First-principles data

Compound, Symmetry, Case, Theory, Remark, Result
germanium-I, -, "divacancy, at the measured lattice, charge -1, spin 1/2, about Cs symmetry, nucleus: Ge with 3 Ge at 2.48 to 2.50 Å, 3.42 Å from the atom with the most spin", r2SCAN on HSE06 geometries, this charge is never the stable one; may be spin-contaminated; the isotropic part lacks core polarization, isotropic ⁷³Ge hyperfine coupling a -36.9 MHz; axial ⁷³Ge hyperfine coupling b (A∥ = a + 2b) -1.69 MHz
B-diniobium pentoxide, C2/c, Ta interstitial, HSE06, the guest may have taken a host atom's site; this charge state isn't settled, "distance from the Ta atom to its nearest neighbour, O (charge +5) 1.92 Å; distance from the Ta atom to its nearest neighbour, O (charge +3) 1.82 Å; distance from the Ta atom to its nearest neighbour, O (charge +2) 1.83 Å; distance from the Ta atom to its nearest neighbour, O (charge +1) 1.83 Å"
amorphous In-Ga-Zn oxide (In:Ga:Zn = 2:1:2), -, "Zn atom (bonded to 3 O; to 4 O without the defect; 3.72 Å from the defect) at interstitial H (charge -1; as a hydroxyl; nearest metals Zn at 2.3 Å, Zn at 2.4 Å, In at 2.5 Å, In at 2.7 Å and In at 3.3 Å)", LAK on r2SCAN geometries, "such values missed their lab check; a learned potential made the glass; metals trap two of the electrons, and in HSE06 such forms are almost never as stable as charge +1; includes a lasting rearrangement of the glass", quadrupole coupling C_Q of ⁶⁷Zn 53.3 MHz
cubic BAs, F-43m, "interstitial H, neutral, 1 unpaired electron", r²SCAN, -, distance from H to B (the nearest B) 1.21 Å; distance from H to As (the nearest As) 1.74 Å; distance from H to As (the 2nd to 4th nearest As) 2.56 Å
bare amorphous HfO2, -, "reaction MoO2Cl2 → MoO2Cl* + Cl* at a full inhibitor layer of butanethiol (bound by BuSH → C4H9S* + H*; 0.8 per nm²), 1.19 nm² cell", r2SCAN+rVV10, not checked against measurements; one patch of a glass that a learned potential made, reaction energy (from the separated reactants to the adsorbed products) -2.40 eV
two-atom system of uncharged Ne and Pt in free space, -, "lowest electronic state found, unrestricted calculation", scalar-relativistic ωB97M-V, unlike r2SCAN's, net number of unpaired spins (2 Å apart) 0.00
"HNMe2 adsorbed on bare Si(100), with buckled dimers (p(2×2))", -, 0.85 intact molecules per nm², RPA+rSE@PBEsol//r2SCAN+rVV10, the same calculation in CCSD(T)-corrected RPA+rSE missed its lab check, adsorption energy (negative if bound) -1.95 eV
gas-phase reaction SiH(CH3)3 + HCl → SiCl(CH3)3 + H2, -, -, ωB97M-V//ωB97X-D3(BJ), -, Eckart tunneling factor at the highest transition state (100 °C) 1.3; Eckart tunneling factor at the highest transition state (200 °C) 1.2; Eckart tunneling factor at the highest transition state (300 °C) 1.1; Eckart tunneling factor at the highest transition state (400 °C) 1.1
amorphous phase of In-Ga-Zn-O with 1:1:2 cation stoichiometry, -, "O atom (bonded to 2 Ga and 1 Zn at 1.84 to 2.01 Å), quenched sample no. 4, free of defects", r2SCAN with semicore states, such values missed their lab check; a learned potential made the glass, quadrupole coupling C_Q of ¹⁷O 3.84 MHz
gas-phase abstraction Ru(cymene)(chd) + H → Ru(cyclo[CH2CHCHCHCHCH])(cymene) + H2, -, "chd: 1,3-cyclohexadiene, cymene: p-cymene", r2SCAN-D4//ωB97X-D3(BJ), the same calculation in ωB97M-V missed its lab check on activation energies, "activation enthalpy at 298 K (from separated reactants, doublet path) -17.9 kJ/mol"
heavily doped GaAs (F-43m) with 3.12% substitution of Ga by Mg ([Mg] = 6.9×10²⁰ cm⁻³), -, "without spin-orbit coupling, periodic arrangement of neutral dopant atoms, undoped bulk r2SCAN cell dimensions", HSE06 on r2SCAN geometries, this method missed its lab check, rise of the absorption edge (undoped host with as many holes in rigid bands) 0.437 eV; optical effective mass (undoped host with as many holes in rigid bands) 0.403 m_e; unscreened plasma energy (undoped host with as many holes in rigid bands) 1.53 eV
dissociative ionization of gas-phase GeHFCl2 by electron impact to give GeHCl2⁺ + F + 2e⁻, -, -, CCSD(T)//ωB97X-D3(BJ), not checked against measurements, thermochemical threshold energy at 0 K 13.52 eV